Calculated properties

| compound | space group | system | functional | result |
|---|---|---|---|---|
| InGaPSb | #25 | neutral Li in an interstitial position, 32-atom host supercell, chemical potentials taken from the elemental phases | PET-OMat-S (machine-learned potential) | defect formation enthalpy ΔH_f -0.57 eV |
| HfSiO4 | #186 | - | HSE | calculated smallest valence-to-conduction band gap at the same k-point 6.296 eV |
| Hg5SSe2Te2 | #160 | - | PET-MAD-S 1.6 (machine-learned potential) | Voigt–Reuss–Hill shear modulus 12.72 GPa; VRH-averaged elastic modulus E 34.70 GPa; C11 63.67 GPa; C12 32.40 GPa; C13 29.65 GPa; C33 73.34 GPa |
| (10-10)-oriented RbMnBr3 surface | #194 | film 6.6 angstroms in thickness | GGA-PBE | avg. NN distance r_NN 2.851 angstrom; distance between the top and bottom atomic planes of the slab 4.200 angstrom; minimum interatomic distance 2.664 angstrom |